First-principles data

Crystal & Case & Functional & Remark & Cu 2p3/2 XPS peak position on a Fermi-referenced binding-energy scale calibrated with one measured line [eV] & Cu 2p3/2 binding energy shift relative to the substrate peak [eV] \\
\hline
adsorbate-free Cu(111) & surface Cu atom (bonded to 9 Cu, and to C of the adsorbate; 0.1 Å above the adsorbate-free surface's top heavy atom) beside intact adsorbed hexafluoroacetylacetone (enol), adsorbed at a surface density of 1.14 × 10¹⁴ per cm² & PBEsol ΔSCF on r2SCAN+rVV10 geometries & its lab check passed, but had no case like this & 932.85 & 0.04 \\